Calculated properties

amorphous In-Zn oxide (In:Zn = 5:1), In atom (neighbours O at 2.05, 2.06, 2.15, 2.15 and 2.24 Å; nearest metal In at 3.20 Å; 2.44 Å from the defect) at an O vacancy (charge +2; the missing O was bonded to 2 In and 2 Zn; nearest metals Zn at 2.3 Å, In at 2.4 Å, In at 2.4 Å, Zn at 2.7 Å and In at 3.8 Å) by HSE06 on r2SCAN geometries (remark: such values missed their lab check, which had only other elements; a learned potential made the glass) → ¹¹⁵In C_Q 380 MHz, electric field gradient asymmetry parameter 0.73
amorphous In2O3, In atom (bonded to 5 O at 2.00 to 2.26 Å), quenched structure 6, no defects by HSE06 on r2SCAN geometries (remark: such values missed their lab check, which had only other elements; a learned potential made the glass) → ¹¹⁵In C_Q 242 MHz
amorphous In-Zn-O with In:Zn = 2:1, In atom (bonded to 5 O at 2.09 to 2.32 Å), quenched structure 3, no defects by r2SCAN (remark: such values missed their lab check, which had only other elements; a learned potential made the glass) → ¹¹⁵In C_Q 433 MHz, electric field gradient asymmetry parameter 0.10
amorphous In-Ga oxide (In:Ga = 2:1), In atom (bonded to 5 O; 3.69 Å from the defect) at interstitial H (charge -1; as H on metal; nearest metals In at 1.8 Å, In at 1.8 Å, Ga at 3.0 Å, Ga at 3.1 Å and In at 3.3 Å) by HSE06 on r2SCAN geometries (remark: such values missed their lab check, which had only other elements; a learned potential made the glass; usually not the lowest form at this charge) → ¹¹⁵In C_Q 183 MHz